Computed values

TiRh2Al8 [Immm], neutral Rh vacancy, 33-atom cell
functional: r2SCAN+SOC
density of electronic states g(E) within roughly 0.4 eV on either side of the Fermi level: 0.331 states/eV per atom

Ti2AgAl3 [R-3m], Sn substituting for Al, 1 in 12
functional: DFT-LDA
density of electronic states g(E) within roughly 0.4 eV on either side of the Fermi level: 0.876 states/eV per atom
total spin moment ms of the cell: 0.002 μ_B
maximum site-projected spin moment: 0.001 μ_B

orthorhombic technetium tribromide (TcBr3) [#59]
functional: HSE06 hybrid DFT
remark: doubtful: the run may have ended in a false, metastable or unconverged electronic or spin state
density of electronic states g(E) within roughly 0.4 eV on either side of the Fermi level: 0.422 states/eV per atom

tetragonal ScPt6Al [#123], point defect Al_{Sc}×, cell size N_atoms = 32
functional: rev-vdW-DF2
density of electronic states g(E) within roughly 0.4 eV on either side of the Fermi level: 0.565 states/eV per atom

trigonal TiTaW [#156], point defect Hf_{Ta}, on 1 of 9 sublattice sites
functional: DFT (PBEsol)
density of electronic states g(E) within roughly 0.4 eV on either side of the Fermi level: 1.161 states/eV per atom

Zr3N [R-3c], neutral N vacancy, 32-atom cell
functional: DFT (PBEsol)
density of electronic states g(E) within roughly 0.4 eV on either side of the Fermi level: 0.817 states/eV per atom

NbWMo2Se8 [Imm2]
functional: GFN1-xTB (tight binding)
remark: doubtful: it relaxed to a cell whose proportions differ from the given one's by over 8%
density of electronic states g(E) within roughly 0.4 eV on either side of the Fermi level: 0.358 states/eV per atom

LaAg2Al2 [P4/nmm]
functional: r2SCAN meta-GGA
density of electronic states g(E) within roughly 0.4 eV on either side of the Fermi level: 0.569 states/eV per atom